Compound  Space group  System  Method  Result  experiment
rhombohedral TlNbI₃Br₃  R3  -  vdW-DF-cx  E_form -0.6 eV atom⁻¹  -
monoclinic Sc₉W₁₁Ge₄Si₁₂  Pm  -  r2SCAN  V/N 16 Å³ per atom  -
tetragonal NbRu  -  -  r2SCAN  √⟨v_F²⟩ 4.78 10⁵ m/s  -
Cu2GaAlO4  C2/m  temperature: 300  Boltzmann equation in r2SCAN  directionally averaged lattice thermal conductivity κL at room temperature from the r2SCAN phonon BTE 29.13 W/(m·K); lattice thermal conductivity along the least conductive direction at room temperature (r2SCAN) 20.1 W/(m·K); ratio of largest to smallest principal lattice thermal conductivity at room temperature from the phonon Boltzmann equation at the r²SCAN level 2.13; r2SCAN BTE mode-averaged phonon linewidth normalized by frequency at room temperature 1.66 %; wave-like tunneling fraction of the lattice thermal conductivity at room temperature from the Boltzmann transport equation with r2SCAN 0.96 %  -
4Hb-TaS₂  -  -  optB86b-vdW  crystallographic density Dx 7.14 g/cm³; energy above the convex hull of competing phases -5 meV per atom; density of states at the Fermi energy 0.53 per eV per atom  TaS2 (phase not stated): density 6.86 g/cm³
tetragonal LiInF₂  I4/mcm  -  r2SCAN+rVV10  calculated smallest direct gap 0.85 eV; calculated energy gap including spin-orbit interaction 0.87 eV  -
rhombohedral Nb₂CSb  R3m  -  Meep, on r2SCAN  ER of the wire-grid polarizer (WGP) at 193 nm 23.7 dB; wire-grid transmittance T at λ = 193 nm 35 %  -
Zn3InAsSe3  Pmm2  -  HSE06  total magnetic moment per atom 0.0 Bohr magnetons per atom  -